## the product complex of the gas-phase ligand exchange NbHF4 + SiH4 → NbH2F3 + SiH3F, singlet
ωB97X-D3(BJ) results
Si–F separation for the bond created by the reaction: 1.65 Å
Mayer bond order for the silicon–fluorine bond established in the course of the reaction: 0.86

## first transition state in the aqueous cleavage of the Si-F bond of Si(OH)3-F by acid hydrolysis with H3O⁺, 1 further explicit water, etchant at 1 mol/L, associative path; at this point: Si-O forms
B3LYP-D4/C-PCM results
internuclear distance of the scissile Si–F bond to the leaving group: 1.625 Å
imaginary frequency magnitude: 46 1/cm
bond-forming Si–O distance: 2.460 Å
angle θ between the incipient bond and the bond to the leaving group (LG): 174 degrees